Computed values

A tin atom occupying an arsenic lattice site (SnAs) in Ba2ScAsO6 (Fm-3m, no. 225) (1 in 4) was studied in DFT (LDA) (remark: doubtful), where its net spin moment of the cell equals 0.013 μB and its largest spin moment on one atom equals 0.001 μB. Within DFT-r2SCAN, a sodium atom occupying a strontium lattice site (NaSr) in Sr2RuAlO6 (Fm-3m, no. 225) (1 in 8) (remark: not the ground state) is found to have a net spin moment of the cell of 11 μB and a largest spin moment on one atom of 1.813 μB. Within DFT-PBEsol, a neutral vacancy on the fluorine sublattice (VF) in Fr2AgGaF6 (Fm-3m, no. 225) (30-atom cell) (remark: doubtful) is found to have a net spin moment of the cell of 0.111 μB and a largest spin moment on one atom of 0.025 μB. Within DFT-r2SCAN, a tin atom occupying an antimony lattice site (SnSb) (site 1 of 4) in Al8PAs3Sb4 (R3m, no. 160) (25% Sn) (remark: doubtful) is found to have a net spin moment of the cell of 0.373 μB and a largest spin moment on one atom of 0.135 μB. A neutral vacancy on the sodium sublattice (VNa) in CsRbNa2S2 (P4mm, no. 99) (48-atom cell) was studied in DFT-PBEsol (remark: doubtful), where its net spin moment of the cell equals 0.500 μB and its largest spin moment on one atom equals 0.075 μB. A neutral W-on-Se antisite (site 1 of 3) in WMo3Se6Te2 (Imm2) (24-atom cell) was studied in DFT-HSE06, where its net spin moment of the cell equals 2 μB and its largest spin moment on one atom equals 1.424 μB. An yttrium atom occupying a barium lattice site (YBa) in BaSrSi (Pnma, no. 62) (1 in 8) was studied in r2SCAN+D3(BJ), where its net spin moment of the cell equals 0.926 μB and its largest spin moment on one atom equals 0.147 μB. A bismuth atom occupying a hafnium lattice site (BiHf) in RaSrHfSnO6 (F-43m, no. 216) (1 in 4) was studied in DFT-PBEsol, where its net spin moment of the cell equals 0.925 μB and its largest spin moment on one atom equals 0.196 μB. Within DFT-r2SCAN, a neutral O vacancy (site 2 of 4) in InCu3Ga4O8 (Pmm2) (32-atom cell) (remark: doubtful) is found to have a net spin moment of the cell of 0.249 μB and a largest spin moment on one atom of 0.014 μB. A neutral vacancy on the oxygen sublattice (VO) (site 1 of 5) in CoBiAsO5 (P-1, no. 2) (32-atom cell) was studied in DFT-PBEsol (remark: doubtful: the cell isn't fully relaxed), where its net spin moment of the cell equals 12 μB and its largest spin moment on one atom equals 2.530 μB. A titanium atom occupying a vanadium lattice site (Ti_V) in VInF3 (Pm-3m, no. 221) (1 in 6) was studied in SOGGA (remark: doubtful: the moment doesn't fit the electron count, so bands are partly filled on this k-mesh), where its net spin moment of the cell equals 1.305 μB and its largest spin moment on one atom equals 2.593 μB. Within DFT-r2SCAN, a neutral cadmium-on-tin antisite defect (CdSn) in Mg3CdSn2O8 (Imm2, no. 44) (28-atom cell) is found to have a net spin moment of the cell of 2 μB and a largest spin moment on one atom of 0.359 μB.